Crystal; Case; Method; Remark; Result
amorphous Ga-Zn mixed oxide with a molar Ga-to-Zn ratio of 1:5; Zn atom (bonded to 4 O at 1.95 to 2.16 Å), undefected host, quenched structure no. 5; r2SCAN; "such values missed their lab check; a learned potential made the glass"; "zinc-67 quadrupolar coupling C_Q 27.1 MHz; quadrupolar asymmetry 0.40"
amorphous In-Zn mixed oxide with a molar In-to-Zn ratio of 1:2; Zn atom (bonded to 4 O at 1.96 to 2.11 Å), undefected host, quenched structure no. 5; HSE06 on r²SCAN geometries; "such values missed their lab check; a learned potential made the glass; the sign means little, as η is near 1"; zinc-67 quadrupolar coupling C_Q 23.0 MHz
amorphous Ga-Zn oxide (Ga:Zn = 1:1); Zn atom (bonded to 5 O at 1.91 to 2.28 Å), defect-free, quenched sample 4; r2SCAN; "such values missed their lab check; a learned potential made the glass"; "zinc-67 quadrupolar coupling C_Q 34.7 MHz; quadrupolar asymmetry 0.59"
In-Ga-Zn oxide (amorphous, 1:1:2 metal atomic ratio); "Zn atom (bonded to 4 O; 2.41 Å from the defect) at interstitial H (charge -1; as a hydroxyl; nearest metals Zn at 2.4 Å, Zn at 2.5 Å, Zn at 2.6 Å, Zn at 2.7 Å and In at 2.8 Å)"; LAK on r²SCAN geometries; "such values missed their lab check; a learned potential made the glass; it may ionize in a larger cell; metals trap two of the electrons, and in HSE06 such forms are almost never as stable as charge +1"; zinc-67 quadrupolar coupling C_Q -31.1 MHz
amorphous In-Zn oxide (In:Zn = 2:1); "Zn atom (bonded to 4 O; 2.89 Å from the defect) at interstitial H (charge +1; as a hydroxyl; nearest metals In at 2.6 Å, In at 2.6 Å, In at 2.7 Å, Zn at 2.8 Å and Zn at 2.9 Å)"; LAK on r²SCAN geometries; "such values missed their lab check; a learned potential made the glass"; zinc-67 quadrupolar coupling C_Q 29.3 MHz
amorphous In-Zn mixed oxide with a molar In-to-Zn ratio of 1:1; "Zn atom (bonded to 4 O; 3.55 Å from the defect) at an O vacancy holding one H (charge -1; as H on metal; the missing O was bonded to 1 In and 3 Zn; nearest metals Zn at 2.2 Å, Zn at 2.2 Å, Zn at 2.2 Å, In at 2.3 Å and Zn at 2.7 Å)"; LAK on r²SCAN geometries; "such values missed their lab check; a learned potential made the glass; it may ionize in a larger cell; metals trap two of the electrons, and in HSE06 such forms are almost never as stable as charge +1"; zinc-67 quadrupolar coupling C_Q -31.9 MHz
amorphous Ga-Zn mixed oxide with a molar Ga-to-Zn ratio of 1:2; "Zn atom (bonded to 3 O and 1 H; to 4 O without the defect; 1.95 Å from the defect) at an O vacancy holding two H (charge +2; as one H on metal and a hydroxyl; the missing O was bonded to 1 Ga and 3 Zn; nearest metals Ga at 1.7 Å, Zn at 2.1 Å, Zn at 2.3 Å, Zn at 2.9 Å and Ga at 3.4 Å)"; LAK on r²SCAN geometries; "such values missed their lab check; a learned potential made the glass"; zinc-67 quadrupolar coupling C_Q 39.2 MHz
amorphous In-Ga-Zn oxide (In:Ga:Zn = 2:1:3); Zn atom (bonded to 5 O at 2.00 to 2.25 Å), defect-free, quenched sample 6; HSE06 on r²SCAN geometries; "such values missed their lab check; a learned potential made the glass"; zinc-67 quadrupolar coupling C_Q 18.5 MHz
amorphous In-Zn mixed oxide with a molar In-to-Zn ratio of 1:5; "Zn atom (bonded to 3 O; to 4 O without the defect; 1.80 Å from the defect) at an O vacancy (charge 0; the missing O was bonded to 4 Zn; nearest metals Zn at 1.7 Å, Zn at 1.8 Å, Zn at 1.9 Å, Zn at 2.1 Å and Zn at 3.2 Å)"; LAK on r²SCAN geometries; "such values missed their lab check; a learned potential made the glass; it may ionize in a larger cell"; zinc-67 quadrupolar coupling C_Q -8.6 MHz
In-Ga-Zn oxide (amorphous, 1:3:6 metal atomic ratio); "Zn atom (bonded to 4 O; 3.55 Å from the defect) at an O vacancy holding one H (charge +1; as H on metal; the missing O was bonded to 4 Zn; nearest metals Zn at 1.8 Å, Zn at 2.1 Å, Zn at 2.7 Å, Zn at 2.8 Å and Ga at 3.5 Å)"; r2SCAN; "such values missed their lab check; a learned potential made the glass"; "zinc-67 quadrupolar coupling C_Q 17.4 MHz; quadrupolar asymmetry 0.40"
In-Ga-Zn oxide (amorphous, 1:4:1 metal atomic ratio); Zn atom (bonded to 5 O at 1.91 to 2.50 Å), undefected host, quenched structure no. 7; HSE06 on r²SCAN geometries; "such values missed their lab check; a learned potential made the glass"; zinc-67 quadrupolar coupling C_Q -30.1 MHz
In-Ga-Zn oxide (amorphous, 5:1:6 metal atomic ratio); "Zn atom (bonded to 6 O; 3.68 Å from the defect) at an O vacancy (charge 0; the missing O was bonded to 1 In, 1 Ga and 2 Zn; nearest metals Ga at 1.4 Å, Zn at 1.6 Å, Zn at 1.7 Å, In at 2.7 Å and Zn at 3.3 Å)"; r2SCAN; "such values missed their lab check; a learned potential made the glass"; "zinc-67 quadrupolar coupling C_Q -17.6 MHz; quadrupolar asymmetry 0.84"
In-Ga-Zn oxide (amorphous, 3:1:2 metal atomic ratio); "Zn atom (bonded to 5 O; 3.06 Å from the defect) at an O vacancy holding two H (charge 0; as two H on metals; the missing O was bonded to 2 In, 1 Ga and 1 Zn; nearest metals In at 2.0 Å, In at 2.2 Å, Ga at 2.3 Å, Zn at 2.8 Å and Ga at 3.3 Å)"; LAK on r²SCAN geometries; "such values missed their lab check; a learned potential made the glass; includes a lasting rearrangement of the glass"; zinc-67 quadrupolar coupling C_Q 12.8 MHz
amorphous In-Zn mixed oxide with a molar In-to-Zn ratio of 1:3; "Zn atom (bonded to 3 O and 1 H; to 4 O without the defect; 1.73 Å from the defect) at an O vacancy with one H 3.4 Å away (charge -1; as H on metal; the missing O was bonded to 3 In and 1 Zn; the metals nearest to the vacant site are In at 1.7 Å, Zn at 2.0 Å, Zn at 2.2 Å, Zn at 2.7 Å and Zn at 3.0 Å)"; LAK on r²SCAN geometries; "such values missed their lab check; a learned potential made the glass; it may ionize in a larger cell; metals trap two of the electrons, and in HSE06 such forms are almost never as stable as charge +1"; zinc-67 quadrupolar coupling C_Q 15.2 MHz
amorphous In-Ga-Zn oxide (In:Ga:Zn = 2:1:2); Zn atom (bonded to 4 O at 1.88 to 2.04 Å), defect-free, quenched sample 5; HSE06 on r²SCAN geometries; "such values missed their lab check; a learned potential made the glass"; zinc-67 quadrupolar coupling C_Q 33.1 MHz
amorphous Ga-Zn mixed oxide with a molar Ga-to-Zn ratio of 2:1; "Zn atom (bonded to 4 O and 1 H; to 4 O without the defect; 2.10 Å from the defect) at interstitial H (charge -1; as H on metal; nearest metals Ga at 1.6 Å, Zn at 2.1 Å, Zn at 2.8 Å, Ga at 2.9 Å and Zn at 3.5 Å)"; LAK on r²SCAN geometries; "such values missed their lab check; a learned potential made the glass; usually not the lowest form at this charge; includes a lasting rearrangement of the glass"; zinc-67 quadrupolar coupling C_Q 39.4 MHz